Relaxed structures from a DFT study of Fe on Si's site at the C core of the basal 30° Shockley partial in SiC (P63mc)

They can include metastable forms and reference structures, such as a clean host or a free molecule. Learned potentials proposed many of the starting structures, and made any amorphous part.

The defect in the dipole's cell (C448FeSi447, charge +1, net moment 3 μB), relaxed in r2SCAN:
896
Lattice="19.1785 -20.1684 -0.681 18.2296 20.1684 0.7312 0 0 12.3107" pbc="T T T"
Si 20.816 -2.2 0.133
C 15.392 -0.329 0.081
C 17.27 -17.957 0.192
Si 20.836 -17.332 0.199
C 20.896 -5.353 0.242
Si 19.104 -4.729 0.227
C 19.051 -2.833 0.156
C 24.433 -2.799 0.188
Si 15.49 -2.218 0.186
Si 26.21 -2.145 0.204
C 15.553 -15.434 0.285
C 20.888 -15.443 0.253
Si 19.114 -14.809 0.261
C 19.141 -12.914 0.291
C 24.503 -12.928 0.319
Si 15.586 -12.287 0.324
Si 20.926 -12.29 0.293
C 15.592 -10.403 0.323
C 20.932 -10.398 0.304
Si 17.369 -9.772 0.301
Si 22.714 -9.763 0.326
C 17.361 -7.879 0.283
C 22.706 -7.861 0.319
Si 15.582 -7.26 0.295
Si 20.918 -7.245 0.284
C 15.561 -5.374 0.267
Si 13.781 -4.755 0.304
Si 24.472 -4.698 0.28
C 13.738 -2.86 0.264
Si 10.231 -2.319 0.306
C 13.806 -12.903 0.363
C 10.257 -10.391 0.424
C 26.288 -10.404 0.388
Si 12.037 -9.775 0.373
C 12.033 -7.892 0.351
Si 10.253 -7.288 0.411
Si 26.284 -7.214 0.394
C 10.248 -5.414 0.412
C 26.28 -5.3 0.36
Si 28.071 -9.769 0.454
C 28.066 -7.856 0.479
Si 8.477 -4.794 0.492
Si 29.895 -4.701 0.542
C 8.477 -2.91 0.528
C 31.672 -5.35 0.596
C 29.938 -2.801 0.6
Fe 8.697 0.234 0.599
C 3.218 -2.846 0.666
Si 4.995 -2.225 0.65
Si 31.753 -2.194 0.687
C 5.074 -0.331 0.758
C 31.877 -0.297 0.833
Si 3.323 0.312 0.781
Si 35.42 0.321 0.837
Si 30.146 0.348 0.903
C 3.427 2.201 0.881
C 30.203 2.243 1.023
Si 7.055 2.782 0.967
Si 33.741 2.846 0.96
C 7.093 4.684 1.01
Si 5.304 5.337 0.973
Si 7.112 7.86 1.046
C 8.877 2.167 1.068
Si 28.485 2.973 1.143
Si 10.699 5.299 1.135
Si 32.019 5.376 1.068
C 10.69 7.213 1.131
C 28.49 4.825 1.163
Si 26.709 5.422 1.242
C 26.709 7.297 1.231
Si 12.473 7.854 1.21
Si 28.488 7.905 1.171
C 12.465 9.754 1.219
Si 24.926 10.398 1.226
C 24.928 12.279 1.219
Si 12.472 12.922 1.249
C 24.997 2.253 1.32
C 12.498 4.686 1.264
C 23.182 4.753 1.324
Si 16.078 5.351 1.33
Si 21.403 5.373 1.344
C 16.053 7.246 1.286
C 21.384 7.264 1.31
Si 17.828 7.876 1.306
Si 23.153 7.897 1.285
C 17.818 9.765 1.293
C 23.149 9.776 1.265
Si 14.249 10.39 1.263
Si 19.596 10.399 1.292
C 14.253 12.291 1.283
C 19.603 12.292 1.299
Si 17.827 12.914 1.308
Si 23.157 12.905 1.268
C 17.852 14.805 1.339
C 23.172 14.788 1.3
Si 16.08 15.437 1.338
Si 21.408 15.429 1.336
Si 25.069 0.357 1.447
C 14.34 2.191 1.423
C 19.707 2.216 1.43
Si 12.527 2.792 1.36
Si 17.918 2.838 1.428
Si 23.22 2.867 1.375
C 17.866 4.726 1.36
C 16.131 17.334 1.399
Si 17.921 17.963 1.417
C 23.344 -0.298 1.532
Si 19.806 0.321 1.536
C 18.001 19.859 1.496
C 18.058 -0.321 1.573
Si 14.444 0.301 1.59
C 19.931 -17.959 1.723
Si 18.167 -17.328 1.74
C 16.392 -2.845 1.725
C 21.73 -2.823 1.695
Si 18.149 -2.21 1.683
Si 23.5 -2.184 1.692
C 12.639 -0.347 1.672
C 18.215 -15.439 1.794
Si 16.448 -14.804 1.823
Si 21.791 -14.813 1.802
C 21.818 -12.915 1.831
Si 18.252 -12.289 1.835
C 18.26 -10.401 1.839
Si 20.039 -9.768 1.839
C 14.693 -7.879 1.843
C 20.03 -7.871 1.825
Si 18.247 -7.253 1.815
C 18.224 -5.364 1.778
C 23.581 -5.334 1.82
Si 16.44 -4.739 1.788
Si 21.781 -4.719 1.775
C 27.204 -2.724 1.82
Si 12.821 -2.231 1.792
C 16.471 -12.913 1.854
Si 12.925 -12.274 1.912
Si 23.606 -12.293 1.855
C 12.927 -10.397 1.904
C 23.61 -10.396 1.872
Si 14.702 -9.771 1.865
Si 25.393 -9.761 1.917
C 25.387 -7.848 1.922
Si 12.912 -7.265 1.878
Si 23.597 -7.232 1.863
C 12.891 -5.376 1.859
Si 11.11 -4.754 1.932
Si 27.19 -4.66 1.905
C 11.056 -2.819 1.927
Si 9.364 -9.775 1.972
C 9.361 -7.899 1.956
Si 7.588 -7.279 2.018
Si 28.965 -7.226 2.035
C 7.595 -5.402 2.04
C 28.975 -5.318 2.051
Si 5.836 -4.751 2.103
Si 7.654 -2.244 2.109
Si 29.047 -2.166 2.138
Si 32.581 -4.723 2.159
C 5.871 -2.854 2.163
C 32.631 -2.825 2.225
Si 2.345 -2.209 2.217
Si 34.431 -2.202 2.265
C 2.417 -0.314 2.297
C 7.763 -0.346 2.255
Si 0.665 0.319 2.318
Si 5.996 0.298 2.303
C 29.261 -0.292 2.441
C 34.519 -0.306 2.364
Si 32.764 0.33 2.398
Si 27.627 0.55 2.381
Si 4.338 2.826 2.441
C 6.116 2.182 2.465
C 32.846 2.219 2.494
C 4.392 4.716 2.495
Si 31.097 2.864 2.564
C 9.798 4.666 2.65
C 31.126 4.75 2.613
Si 8.003 5.315 2.573
C 8.008 7.225 2.592
C 27.616 2.365 2.705
Si 9.796 2.756 2.66
Si 29.372 5.419 2.694
C 29.376 7.295 2.702
Si 9.794 7.851 2.66
C 9.787 9.757 2.684
Si 11.57 10.393 2.748
Si 25.847 2.922 2.829
C 25.827 4.791 2.8
Si 13.397 5.332 2.805
Si 24.053 5.398 2.846
C 13.376 7.233 2.765
C 24.043 7.282 2.821
Si 15.155 7.867 2.813
Si 20.493 7.885 2.847
Si 25.817 7.904 2.777
C 15.144 9.76 2.808
C 20.485 9.77 2.83
C 25.815 9.777 2.757
Si 16.925 10.394 2.83
Si 22.261 10.401 2.809
C 11.569 12.301 2.773
C 16.931 12.291 2.842
C 22.266 12.289 2.81
Si 15.152 12.915 2.831
Si 20.494 12.914 2.838
C 11.613 2.146 2.905
C 22.357 2.23 2.933
C 15.192 4.714 2.87
C 20.528 4.736 2.895
Si 18.745 5.361 2.891
C 18.721 7.255 2.852
C 15.177 14.808 2.862
C 20.515 14.801 2.869
Si 18.748 15.435 2.888
C 18.793 17.329 2.946
C 26.055 -0.249 3.002
C 17.038 2.206 2.976
Si 15.241 2.825 2.951
Si 20.576 2.848 2.954
C 15.397 -0.333 3.122
C 20.701 -0.312 3.095
Si 17.146 0.311 3.084
Si 22.446 0.336 3.051
C 19.05 -2.834 3.236
Si 15.488 -2.222 3.249
Si 20.814 -2.2 3.213
C 17.27 -17.957 3.27
Si 20.833 -17.33 3.276
C 20.887 -15.441 3.33
Si 19.113 -14.808 3.339
C 15.561 -5.375 3.341
C 20.895 -5.353 3.321
Si 19.104 -4.729 3.306
C 13.737 -2.864 3.318
C 24.448 -2.788 3.264
Si 26.234 -2.125 3.286
Si 11.783 0.263 3.286
C 15.553 -15.434 3.362
C 13.807 -12.903 3.44
C 19.141 -12.913 3.369
C 24.499 -12.922 3.397
Si 15.586 -12.287 3.4
Si 20.925 -12.289 3.371
C 15.592 -10.403 3.398
C 20.932 -10.398 3.381
Si 12.036 -9.774 3.448
Si 17.369 -9.772 3.378
Si 22.714 -9.764 3.404
C 12.032 -7.891 3.428
C 17.361 -7.879 3.359
C 22.705 -7.862 3.397
Si 15.582 -7.26 3.373
Si 20.917 -7.245 3.363
C 26.282 -5.3 3.436
Si 13.781 -4.756 3.375
Si 24.478 -4.692 3.357
C 10.256 -10.39 3.502
C 26.288 -10.402 3.466
Si 28.071 -9.768 3.532
Si 10.252 -7.285 3.479
Si 26.285 -7.214 3.471
C 10.245 -5.412 3.481
C 28.067 -7.855 3.556
Si 8.474 -4.787 3.576
Si 29.893 -4.702 3.624
C 8.47 -2.908 3.635
Si 10.223 -2.309 3.583
C 31.671 -5.349 3.674
C 3.216 -2.845 3.739
C 29.934 -2.801 3.689
Si 4.993 -2.219 3.722
Si 31.748 -2.189 3.771
C 5.061 -0.324 3.811
Si 3.315 0.315 3.845
C 31.856 -0.293 3.927
Si 8.585 0.283 3.855
Si 35.422 0.322 3.915
Si 30.105 0.358 3.998
C 3.423 2.204 3.957
Si 7.034 2.811 4.04
Si 33.742 2.847 4.037
C 8.813 2.152 4.11
C 30.205 2.242 4.106
C 7.082 4.7 4.086
Si 5.298 5.346 4.05
Si 32.02 5.376 4.145
Si 7.111 7.862 4.125
C 10.21 -0.5 4.15
Si 28.479 2.931 4.229
C 28.486 4.802 4.245
Si 10.705 5.31 4.214
C 10.693 7.22 4.21
Si 28.487 7.907 4.249
C 12.506 4.693 4.337
Si 26.711 5.417 4.32
C 26.71 7.294 4.309
Si 12.475 7.857 4.289
C 12.466 9.756 4.297
C 23.149 9.776 4.342
Si 14.249 10.391 4.341
Si 24.926 10.399 4.303
C 24.928 12.281 4.296
Si 12.472 12.922 4.327
Si 23.157 12.908 4.343
C 24.998 2.262 4.394
Si 12.543 2.802 4.431
C 17.865 4.725 4.438
C 23.182 4.754 4.401
Si 16.077 5.349 4.408
Si 21.403 5.374 4.421
C 16.052 7.246 4.364
C 21.384 7.265 4.388
Si 17.828 7.876 4.384
Si 23.153 7.897 4.362
C 17.818 9.765 4.371
Si 19.596 10.399 4.37
C 14.253 12.292 4.36
C 19.602 12.292 4.377
Si 17.827 12.915 4.386
C 17.852 14.805 4.417
C 23.173 14.793 4.371
Si 16.081 15.437 4.416
Si 21.408 15.431 4.411
Si 25.11 0.374 4.507
C 14.36 2.193 4.496
C 19.704 2.215 4.508
Si 17.916 2.836 4.506
Si 23.221 2.868 4.45
C 16.131 17.333 4.477
Si 17.921 17.963 4.496
C 23.367 -0.289 4.595
Si 19.796 0.32 4.614
C 18.001 19.859 4.576
C 12.844 -0.364 4.736
C 18.04 -0.32 4.651
Si 14.535 0.299 4.655
C 19.932 -17.96 4.802
Si 18.167 -17.329 4.818
C 16.381 -2.842 4.802
C 21.734 -2.82 4.77
Si 18.142 -2.209 4.76
Si 23.505 -2.177 4.765
C 18.215 -15.439 4.872
Si 16.447 -14.804 4.902
Si 21.789 -14.81 4.88
C 16.47 -12.912 4.931
C 21.817 -12.913 4.909
Si 18.252 -12.289 4.913
Si 23.606 -12.293 4.934
C 18.259 -10.401 4.917
Si 14.708 -9.777 4.942
Si 20.038 -9.768 4.917
C 14.705 -7.893 4.921
C 20.029 -7.871 4.903
Si 18.245 -7.253 4.893
Si 23.597 -7.232 4.939
C 12.926 -5.418 4.936
C 18.221 -5.364 4.855
C 23.582 -5.335 4.895
Si 16.436 -4.738 4.865
Si 21.783 -4.717 4.852
C 27.197 -2.732 4.9
Si 12.872 -2.259 4.868
Si 12.925 -12.274 4.989
C 12.928 -10.397 4.981
C 23.61 -10.396 4.95
Si 9.365 -9.771 5.049
Si 25.394 -9.76 4.995
C 9.364 -7.891 5.034
C 25.388 -7.847 5
Si 12.93 -7.286 4.955
Si 11.153 -4.836 5.006
Si 27.188 -4.662 4.984
C 11.165 -3.006 5.001
Si 7.587 -7.278 5.096
Si 28.965 -7.227 5.113
C 7.589 -5.404 5.117
C 28.973 -5.321 5.129
Si 5.827 -4.755 5.18
Si 32.583 -4.724 5.236
C 5.842 -2.868 5.242
Si 7.599 -2.247 5.193
Si 29.021 -2.154 5.218
C 32.635 -2.827 5.301
Si 2.351 -2.209 5.296
Si 34.433 -2.202 5.342
C 7.61 -0.353 5.304
C 2.43 -0.313 5.379
C 34.525 -0.306 5.44
Si 0.67 0.318 5.398
Si 5.923 0.306 5.379
C 29.161 -0.263 5.505
Si 32.774 0.332 5.468
C 6.099 2.191 5.538
Si 4.331 2.834 5.519
C 32.849 2.221 5.572
Si 31.1 2.867 5.638
C 4.387 4.722 5.572
Si 8.004 5.314 5.647
Si 9.803 2.747 5.704
C 9.8 4.658 5.716
C 31.127 4.752 5.69
C 8.009 7.224 5.67
Si 9.794 7.852 5.739
C 27.592 2.368 5.78
Si 29.373 5.422 5.763
C 13.375 7.232 5.844
C 29.377 7.296 5.776
C 9.787 9.757 5.762
C 25.816 9.778 5.833
Si 11.57 10.393 5.826
C 10.243 -0.513 5.893
Si 25.834 2.931 5.905
C 25.823 4.796 5.879
Si 13.396 5.33 5.886
Si 24.05 5.401 5.924
C 18.722 7.255 5.929
C 24.042 7.284 5.899
Si 15.155 7.867 5.892
Si 20.493 7.885 5.924
Si 25.817 7.905 5.853
C 15.144 9.76 5.886
C 20.486 9.77 5.907
Si 16.925 10.394 5.908
Si 22.262 10.402 5.886
C 11.569 12.301 5.851
C 16.931 12.291 5.92
C 22.268 12.291 5.886
Si 15.153 12.915 5.909
Si 20.495 12.915 5.916
C 15.178 14.807 5.94
C 20.517 14.802 5.947
C 11.641 2.157 5.958
C 22.36 2.23 6.01
Si 15.239 2.825 6.031
Si 20.577 2.848 6.031
C 15.191 4.714 5.951
C 20.529 4.736 5.972
Si 18.746 5.361 5.969
Si 18.749 15.436 5.965
C 18.796 17.331 6.024
C 25.958 -0.284 6.065
Si 22.455 0.336 6.119
Si 27.598 0.553 6.11
C 17.038 2.206 6.058
C 15.397 -0.33 6.233
C 20.707 -0.312 6.167
Si 11.87 0.267 6.189
Si 17.147 0.312 6.183
C 17.27 -17.957 6.348
C 19.051 -2.833 6.311
C 24.433 -2.799 6.343
Si 15.492 -2.219 6.34
Si 20.816 -2.2 6.288
Si 20.835 -17.332 6.355
C 15.553 -15.434 6.44
C 20.887 -15.442 6.408
Si 19.114 -14.808 6.417
C 19.141 -12.913 6.447
Si 20.926 -12.289 6.449
C 17.362 -7.879 6.438
Si 20.918 -7.245 6.44
C 15.563 -5.376 6.421
C 20.896 -5.353 6.397
Si 19.104 -4.729 6.382
Si 24.472 -4.698 6.435
C 13.743 -2.864 6.416
Si 26.21 -2.145 6.359
C 13.806 -12.904 6.518
C 24.502 -12.927 6.474
Si 15.586 -12.288 6.479
C 15.593 -10.404 6.478
C 20.932 -10.398 6.46
C 26.288 -10.403 6.544
Si 12.037 -9.775 6.528
Si 17.37 -9.772 6.457
Si 22.714 -9.763 6.482
C 12.033 -7.893 6.506
C 22.706 -7.861 6.475
Si 15.583 -7.261 6.45
Si 26.284 -7.214 6.55
C 26.28 -5.3 6.516
Si 13.783 -4.758 6.457
Si 10.249 -2.32 6.476
C 10.257 -10.391 6.579
Si 28.071 -9.768 6.611
C 28.066 -7.855 6.634
Si 10.253 -7.288 6.565
C 10.249 -5.417 6.565
Si 8.479 -4.787 6.642
Si 29.895 -4.701 6.698
C 8.486 -2.908 6.68
Si 8.668 0.25 6.747
C 31.672 -5.35 6.752
C 3.218 -2.845 6.822
C 29.938 -2.801 6.755
Si 4.995 -2.222 6.806
Si 31.753 -2.193 6.843
C 5.07 -0.328 6.913
Si 3.323 0.313 6.939
C 31.877 -0.297 6.989
Si 35.421 0.321 6.994
C 3.425 2.203 7.037
Si 30.146 0.348 7.058
Si 7.052 2.788 7.105
Si 33.742 2.846 7.116
Si 5.304 5.338 7.126
C 8.851 2.115 7.158
C 30.203 2.243 7.179
C 7.091 4.685 7.161
Si 32.019 5.376 7.224
Si 7.112 7.86 7.202
Si 28.485 2.973 7.298
C 28.49 4.825 7.318
Si 10.7 5.299 7.288
C 10.691 7.213 7.287
Si 28.488 7.905 7.326
C 12.5 4.686 7.418
Si 26.709 5.422 7.397
C 16.053 7.247 7.442
C 26.709 7.297 7.387
Si 12.473 7.855 7.366
Si 23.153 7.897 7.44
C 12.465 9.755 7.374
C 17.818 9.765 7.449
C 23.149 9.775 7.42
Si 14.249 10.39 7.419
Si 19.596 10.399 7.448
Si 24.926 10.398 7.38
C 14.253 12.291 7.438
C 24.928 12.279 7.373
Si 12.472 12.922 7.405
Si 23.157 12.907 7.422
C 24.997 2.253 7.475
Si 12.529 2.789 7.509
Si 23.22 2.867 7.53
C 17.866 4.726 7.516
C 23.182 4.753 7.479
Si 16.078 5.351 7.486
Si 21.403 5.373 7.499
C 21.384 7.264 7.466
Si 17.828 7.877 7.461
C 19.603 12.292 7.454
Si 17.827 12.915 7.464
C 17.852 14.805 7.495
C 23.173 14.791 7.452
Si 16.08 15.438 7.494
Si 21.408 15.43 7.491
Si 25.069 0.357 7.602
C 14.344 2.19 7.577
C 19.707 2.216 7.585
Si 17.919 2.838 7.583
C 16.131 17.334 7.555
Si 17.921 17.963 7.574
C 18.059 -0.322 7.728
C 23.344 -0.298 7.687
Si 14.459 0.299 7.745
Si 19.807 0.321 7.691
C 18.001 19.859 7.655
Si 18.15 -2.21 7.838
Si 23.499 -2.184 7.847
C 12.675 -0.355 7.827
C 19.933 -17.96 7.881
Si 18.169 -17.329 7.896
C 18.225 -5.365 7.933
Si 16.441 -4.74 7.943
Si 21.781 -4.719 7.931
C 16.393 -2.846 7.88
C 21.73 -2.822 7.85
Si 12.833 -2.238 7.946
C 18.216 -15.44 7.95
Si 16.448 -14.805 7.979
Si 21.794 -14.816 7.956
C 16.471 -12.913 8.009
C 21.82 -12.917 7.986
Si 18.253 -12.29 7.99
Si 23.607 -12.295 8.01
C 18.26 -10.402 7.995
C 23.61 -10.397 8.028
Si 14.703 -9.772 8.02
Si 20.039 -9.768 7.995
C 14.696 -7.882 7.999
C 20.03 -7.872 7.98
Si 12.915 -7.269 8.033
Si 18.248 -7.253 7.97
Si 23.597 -7.232 8.018
C 12.897 -5.383 8.014
C 23.581 -5.335 7.976
C 27.204 -2.724 7.975
Si 12.925 -12.275 8.067
C 12.928 -10.399 8.059
Si 9.364 -9.776 8.126
Si 25.393 -9.762 8.073
C 9.362 -7.901 8.111
C 25.387 -7.849 8.078
Si 11.118 -4.767 8.084
Si 27.19 -4.66 8.061
C 11.075 -2.846 8.079
Si 7.588 -7.281 8.171
Si 28.965 -7.226 8.191
C 7.597 -5.407 8.191
C 28.975 -5.318 8.206
Si 5.837 -4.755 8.256
Si 32.581 -4.724 8.314
C 5.875 -2.86 8.316
Si 7.663 -2.265 8.26
Si 29.047 -2.167 8.293
C 7.823 -0.372 8.339
C 32.631 -2.825 8.381
Si 2.348 -2.21 8.373
Si 34.431 -2.202 8.421
Si 6.029 0.286 8.437
C 2.425 -0.315 8.458
C 34.519 -0.306 8.521
Si 0.669 0.318 8.477
Si 27.626 0.55 8.536
C 29.261 -0.292 8.596
Si 32.764 0.33 8.554
C 6.129 2.172 8.612
C 32.846 2.219 8.65
Si 4.347 2.819 8.593
C 4.396 4.711 8.649
Si 31.097 2.864 8.719
Si 8.002 5.307 8.724
C 8.008 7.219 8.747
Si 9.787 2.725 8.785
C 9.793 4.642 8.792
C 31.126 4.75 8.768
Si 29.372 5.419 8.849
Si 9.793 7.848 8.816
C 9.787 9.754 8.84
C 27.616 2.365 8.86
C 13.376 7.232 8.92
C 29.376 7.295 8.857
Si 25.817 7.904 8.932
C 25.815 9.776 8.911
Si 11.569 10.392 8.904
C 11.569 12.3 8.929
C 11.614 2.135 9.049
Si 25.847 2.922 8.984
C 15.192 4.714 9.025
C 25.827 4.791 8.955
Si 13.397 5.331 8.959
Si 18.745 5.361 9.047
Si 24.053 5.398 9.002
C 18.721 7.255 9.007
C 24.043 7.282 8.976
Si 15.155 7.867 8.969
Si 20.493 7.885 9.002
C 15.144 9.759 8.964
C 20.485 9.77 8.985
Si 16.925 10.394 8.985
Si 22.261 10.401 8.963
C 16.931 12.291 8.998
C 22.267 12.289 8.963
Si 15.152 12.915 8.987
Si 20.494 12.914 8.993
C 15.177 14.808 9.017
C 20.516 14.801 9.024
Si 18.748 15.435 9.043
C 17.039 2.206 9.131
C 22.357 2.23 9.089
Si 15.242 2.825 9.105
Si 20.576 2.848 9.11
C 20.528 4.736 9.051
C 18.795 17.33 9.102
C 26.054 -0.249 9.157
Si 17.151 0.311 9.242
Si 22.446 0.336 9.207
C 15.403 -0.334 9.281
C 20.701 -0.312 9.251
C 17.27 -17.957 9.425
Si 20.84 -17.334 9.432
C 19.05 -2.834 9.392
C 24.448 -2.788 9.419
Si 15.492 -2.223 9.406
Si 20.814 -2.2 9.369
Si 26.234 -2.125 9.441
Si 11.811 0.253 9.411
C 15.553 -15.434 9.517
C 20.891 -15.444 9.486
Si 19.116 -14.81 9.494
C 19.142 -12.914 9.524
Si 20.927 -12.291 9.526
C 20.932 -10.399 9.537
Si 17.37 -9.772 9.534
C 17.362 -7.879 9.514
Si 15.583 -7.262 9.528
Si 20.917 -7.245 9.518
C 15.563 -5.376 9.496
C 20.895 -5.354 9.476
Si 13.784 -4.759 9.531
Si 19.104 -4.729 9.461
Si 24.478 -4.692 9.512
C 13.743 -2.867 9.476
C 13.807 -12.904 9.595
C 24.501 -12.927 9.552
Si 15.586 -12.288 9.555
C 15.593 -10.404 9.553
C 26.288 -10.405 9.622
Si 12.038 -9.776 9.604
Si 22.714 -9.765 9.559
C 12.035 -7.895 9.584
C 22.705 -7.863 9.553
Si 10.255 -7.292 9.634
Si 26.284 -7.214 9.626
C 10.251 -5.422 9.636
C 26.282 -5.3 9.592
C 10.257 -10.391 9.658
Si 28.071 -9.769 9.687
C 28.067 -7.856 9.711
Si 8.478 -4.806 9.727
Si 10.237 -2.338 9.71
C 31.671 -5.35 9.83
Si 29.893 -4.702 9.78
C 8.482 -2.936 9.78
C 29.933 -2.801 9.844
C 3.221 -2.845 9.893
Si 5.001 -2.228 9.874
Si 31.748 -2.189 9.926
C 5.102 -0.332 9.963
Si 8.615 0.248 9.969
Si 3.337 0.311 10.002
C 31.856 -0.293 10.082
Si 35.423 0.321 10.071
C 3.435 2.199 10.113
C 10.244 -0.527 10.232
Si 30.105 0.358 10.153
Si 7.045 2.795 10.19
Si 33.742 2.847 10.193
C 7.086 4.688 10.241
Si 5.303 5.34 10.205
C 8.821 2.122 10.255
C 30.205 2.242 10.262
Si 32.02 5.376 10.301
Si 7.112 7.858 10.28
Si 28.479 2.931 10.384
C 28.486 4.801 10.4
Si 10.7 5.292 10.362
C 10.69 7.208 10.364
Si 12.473 7.852 10.444
Si 28.487 7.907 10.404
C 24.999 2.262 10.55
C 12.504 4.688 10.489
Si 26.711 5.417 10.475
C 16.052 7.245 10.52
C 21.384 7.265 10.543
C 26.709 7.294 10.464
Si 17.828 7.876 10.539
Si 23.153 7.897 10.517
C 12.464 9.753 10.452
C 17.818 9.765 10.526
C 23.149 9.776 10.497
Si 14.248 10.389 10.496
Si 19.596 10.398 10.526
Si 24.926 10.398 10.458
C 14.252 12.291 10.516
C 19.603 12.292 10.532
C 24.929 12.279 10.45
Si 12.472 12.922 10.482
Si 17.827 12.914 10.542
Si 23.157 12.905 10.497
C 23.173 14.788 10.524
C 14.359 2.192 10.65
Si 12.542 2.799 10.578
Si 23.221 2.868 10.606
C 17.865 4.725 10.594
C 23.182 4.754 10.556
Si 16.076 5.349 10.563
Si 21.403 5.374 10.577
C 17.852 14.804 10.573
Si 16.081 15.437 10.572
Si 21.409 15.429 10.566
C 16.132 17.333 10.632
Si 25.11 0.375 10.662
C 19.704 2.215 10.664
Si 17.915 2.836 10.662
Si 17.922 17.963 10.651
C 18.002 19.858 10.732
C 18.041 -0.32 10.81
C 23.367 -0.289 10.75
Si 14.538 0.3 10.812
Si 19.797 0.32 10.771
C 21.734 -2.82 10.926
Si 18.143 -2.209 10.917
Si 23.505 -2.177 10.92
C 12.844 -0.364 10.887
C 19.935 -17.961 10.957
Si 18.169 -17.33 10.973
C 18.217 -15.44 11.028
Si 21.792 -14.814 11.035
Si 18.245 -7.253 11.048
C 18.221 -5.364 11.011
Si 16.436 -4.738 11.022
Si 21.783 -4.717 11.007
C 16.382 -2.842 10.96
Si 12.874 -2.26 11.022
Si 16.448 -14.805 11.057
C 16.471 -12.912 11.087
C 21.819 -12.916 11.064
Si 12.925 -12.274 11.145
Si 18.253 -12.29 11.068
Si 23.607 -12.295 11.088
C 12.929 -10.397 11.137
C 18.259 -10.402 11.073
C 23.61 -10.398 11.105
Si 14.708 -9.777 11.098
Si 20.038 -9.768 11.072
C 14.705 -7.894 11.076
C 20.029 -7.872 11.058
Si 12.931 -7.287 11.111
Si 23.597 -7.232 11.094
C 12.927 -5.418 11.092
C 23.582 -5.335 11.05
Si 27.188 -4.662 11.139
C 27.197 -2.732 11.056
Si 9.366 -9.772 11.205
Si 25.394 -9.761 11.15
C 9.365 -7.893 11.19
C 25.388 -7.848 11.155
Si 11.154 -4.842 11.164
C 11.166 -3.008 11.153
Si 7.588 -7.282 11.252
Si 28.965 -7.227 11.268
C 7.59 -5.409 11.274
C 28.973 -5.321 11.284
Si 5.824 -4.768 11.335
Si 7.602 -2.297 11.328
Si 32.583 -4.725 11.391
C 5.838 -2.883 11.396
Si 2.354 -2.211 11.449
Si 29.021 -2.154 11.374
C 7.635 -0.429 11.397
C 32.635 -2.827 11.456
Si 34.433 -2.202 11.497
C 2.439 -0.315 11.53
C 34.524 -0.307 11.594
Si 0.675 0.317 11.551
Si 5.953 0.297 11.553
Si 32.773 0.332 11.623
C 29.161 -0.263 11.661
C 6.12 2.178 11.7
C 32.848 2.221 11.727
Si 4.342 2.826 11.676
C 4.394 4.715 11.728
Si 31.1 2.867 11.794
C 31.127 4.752 11.845
Si 8.004 5.306 11.802
C 8.009 7.219 11.825
C 10.242 -0.521 11.875
C 27.592 2.368 11.935
Si 9.807 2.719 11.863
C 9.796 4.643 11.873
Si 29.373 5.422 11.918
C 29.377 7.296 11.932
Si 9.793 7.848 11.892
C 9.787 9.754 11.916
C 25.823 4.796 12.035
Si 13.394 5.327 12.04
C 13.374 7.229 11.999
Si 15.154 7.866 12.047
Si 25.817 7.905 12.009
C 15.143 9.759 12.041
C 25.816 9.778 11.989
Si 11.569 10.392 11.981
Si 22.262 10.402 12.041
C 11.569 12.3 12.006
C 22.268 12.29 12.042
C 11.644 2.16 12.112
Si 25.834 2.931 12.06
C 15.19 4.713 12.106
C 20.529 4.736 12.128
Si 18.746 5.361 12.124
Si 24.05 5.401 12.079
C 18.721 7.255 12.084
C 24.042 7.284 12.054
Si 20.493 7.885 12.08
C 20.486 9.77 12.063
Si 16.925 10.394 12.063
C 16.931 12.291 12.075
Si 15.152 12.914 12.064
Si 20.495 12.914 12.071
C 15.178 14.807 12.095
C 20.517 14.802 12.102
Si 18.749 15.435 12.12
C 25.958 -0.284 12.22
C 17.035 2.206 12.214
C 22.36 2.23 12.166
Si 15.236 2.825 12.187
Si 20.577 2.848 12.187
C 18.798 17.331 12.179
C 20.708 -0.312 12.323
Si 11.858 0.283 12.331
Si 17.144 0.312 12.34
Si 22.456 0.336 12.274
Si 27.598 0.553 12.265
